Calculated properties

a regular Si-Si bond with added Cl near the interface of Si4O5N2 on Si(001) (z = 1.0 Å into Si, with z = 0 at interface 1) was studied in HSE06 hybrid DFT (remark: one site in one model; the defect moves or rebonds away from this site; its rebonding leaves an atom further out short of a bond; not checked against measurements), where its binding energy (positive if bound) relative to a free Cl atom (charge 0 before and after) equals 1.41 eV.